WC gives a (001) slab of LaTe (about 10 Å thick, with Ce for the outermost La) a magnetic moment of 0.00 μB per atom. LDA predicts that a (111)-oriented surface of awaruite (Ni₃Fe) (6.0 Å film) has a magnetic moment of 1.21 μB per atom. GGA-PBEsol predicts that a (110)-oriented surface of tetrataenite (NiFe) (7.0 Å film) has a magnetic moment of 1.72 μB per atom. GGA-PBE predicts that HfCoNiSi₂ (space group I-4m2) has a magnetic moment of 0.10 μB per atom.